Computed values

Formula & System & Theory & Remark & Zirconium 3d5/2 core-electron binding energy shift (ΔCEBE) from the same level in the substrate [eV] \\
\hline
clean monoclinic ZrO$_2$(-111) surface & surface Zr atom (bonded to 6 O, and to Cl of the adsorbate; 1.4 Å below the adsorbate-free surface's top heavy atom) beside intact adsorbed SiMe3Cl, coverage 0.75 per nm² & HSE06 ΔSCF on r2SCAN+rVV10 geometries & its lab check passed, but had no case like this; at best metastable, as a reacted form is lower; less sure for a transition metal in a compound & 0.13 \\